PBE gives MoAg [Cmmm, no. 65] (uniaxial ε_[001] = +2%, ε⊥ = 0) a density of states within about 0.2 eV of the Fermi level of 0.742 states/eV per atom, an energy relative to the unstrained cell of 4.512 meV/atom and a uniaxial stress, positive in tension of 4.445 GPa.